Calculated properties

DFT-PBEsol gives tetragonal LiAgGa₂Se₄ [I-42m, no. 121] (remark: without LO-TO splitting) a highest Γ-point phonon frequency of 374 cm^-1.
GAM predicts that orthorhombic CdHgSTe [Pmm2, no. 25] (+0.8% biaxial strain in the (001) plane) has a V/N of 33 Å³/atom.
DFT-r2SCAN gives tetragonal RhAg₄ [I4/m, no. 87] (+1.2% uniaxial strain along [001]) an a of 6.331 Å, a cell parameter along the c axis of 4.119 Å, a density of 10.75 g/cc, a mean nearest-neighbour distance of 2.817 Å, a d_min(Rh–first shell) of 2.830 Å and a maximum distance from Rh to its first-shell neighbors of 2.864 Å.
r²SCAN-L gives cubic YAuAgMg [F-43m, no. 216] a heat of formation of -0.5 eV atom⁻¹.